{"compound": "Sr2CaPd9", "space_group": "R-3m", "method": "r²SCAN", "mean Sr Bader volume [Å³]": 17.4, "mean Ca Bader volume [Å³]": 14.2, "mean Pd Bader volume [Å³]": 19.9}
{"compound": "NiN2S2", "space_group": "C2/m", "method": "r²SCAN+rVV10", "E_form [eV atom⁻¹]": -0.2}